Calculated properties

With DFT-r2SCAN, we obtain for the VTa2NbC4 (11-20) surface (R-3m) (6.2 Å film) a work function of 4.1 eV. Calculations on SrMnF5 (C2/c) with r²SCAN+rVV10 (remark: not the ground state) yield a largest single-site spin moment (m_max) of 3.408 μB. With DFT-PBEsol, we obtain for a neutral Mg vacancy in half-Heusler MgCuSb (F-43m) (24-atom cell, from the pure elements) an E_f of 1.0 eV. Calculations on the point defect B_C in Ge5Si2C (Cmm2) (1 in 4) with DFT-PBEsol yield a ΔE_sub of -1.3 eV. With DFT-HSE06, we obtain for Sn substituting for Ga in Y4GaTeSe2 (P2/m) (1 in 4) a density of states within about 0.4 eV of the Fermi energy of 0.299 states/eV per atom. Calculations on the Y5PtAu4 (110) surface (P4/mmm) (10.0 Å film) with r²SCAN+SOC yield a work function of 3.3 eV. Calculations on IrRh4In5 (P4/mmm) with MACE-MPA-0 (machine-learned potential) (remark: without LO-TO splitting) yield a highest-frequency Γ mode without LO–TO splitting of 181 cm⁻¹. With DFT-PBEsol, we obtain for the point defect Bi_Te in a sheet of Te2SeO7 (1 in 8) a work function of 8.2 eV. With DFT-HSE06, we obtain for a neutral Te-on-In antisite (site 1 of 2) in La2YIn3Te6 (C2/m) (36-atom cell, from the pure elements) (remark: doubtful: it includes the strain energy of another functional's geometry) an E_f of 1.3 eV. With r²SCAN+D3(BJ), we obtain for a neutral In-on-Ga antisite (site 2 of 4) in In4Ga4SeTe7 (Pm) (32-atom cell) a calculated largest spacing between adjacent energy levels near the Fermi level of 0.636 eV and a calculated energy of the lowest unoccupied state relative to the highest occupied state of 0.636 eV. Calculations on ordered In0.75Ga0.25As (Amm2) with DFT-r2SCAN yield a cell parameter a of 4.239 Å, a b-axis lattice constant of 16.94 Å and a unit cell dimension c of 12.02 Å. Calculations on the PtCu3 (100) surface (I4/mmm) (5.6 Å film) with DFT-HSE06 yield a calculated E_gap of 0.0 eV. In experiments on bulk PtCu3 (disordered fcc (A1), Fm-3m), the band gap is 0 eV (metallic, no gap).